{"formula": "germanous oxide", "sg": "Pca2_1, orthorhombic", "case": "2D form, thickness of 2 layers", "xc": "TM", "electron affinity [eV]": 3.02}
{"formula": "Ti2In2O7", "sg": "C2/m, monoclinic", "case": "(110) surface plane, 10.4 Å thin film", "xc": "WC", "electron affinity [eV]": 4.11}
{"formula": "ordered GaSe0.5S0.5", "sg": "R3m, rhombohedral", "case": "2D form, thickness of 2 layers", "xc": "PBEsol+D3(BJ)+SOC", "remark": "doubtful", "electron affinity [eV]": 3.74}
{"formula": "CdMg2S2Se", "sg": "Cmc2_1, orthorhombic", "case": "(100) surface plane, 12.3 Å thin film", "xc": "r²SCAN+D4", "electron affinity [eV]": 3.31}
{"formula": "Ta2ZrSiC4", "sg": "P3m1, trigonal", "case": "(11-20) surface plane, 5.0 Å thin film", "xc": "r²SCAN", "electron affinity [eV]": 3.54}
{"formula": "ordered InTe0.5Se0.5", "case": "neutral tellurium-on-selenium antisite (Te(Se)) in a sheet, cell size N_atoms = 36", "xc": "DFT-LDA", "remark": "doubtful", "electron affinity [eV]": 4.78}
{"formula": "HfIn2Cl2Br4", "sg": "C2/m, monoclinic", "case": "(001) surface plane, 6.0 Å thin film", "xc": "HISS+SOC", "electron affinity [eV]": 3.23}
{"formula": "Cs2Te3", "sg": "Immm, orthorhombic", "case": "(100) surface plane, 4.4 Å thin film", "xc": "HSEsol", "electron affinity [eV]": 2.20}
{"formula": "CaCs2Cl2I2", "sg": "I4/mmm, tetragonal", "case": "(100) surface plane, 8.1 Å thin film", "xc": "GAM", "electron affinity [eV]": 1.77}
{"formula": "SnInSe3", "sg": "P-31m, trigonal", "case": "2D form, 1L", "xc": "mBEEF", "electron affinity [eV]": 4.84}
{"formula": "HgGeSb2", "sg": "I-42d, tetragonal", "case": "(110) surface plane, 11.2 Å thin film", "xc": "GGA-PBEsol", "electron affinity [eV]": 4.35}
{"formula": "gamma-tellurium(IV) oxide", "case": "(100) surface plane, 10.7 Å thin film", "xc": "r²SCAN+D4", "electron affinity [eV]": 3.64}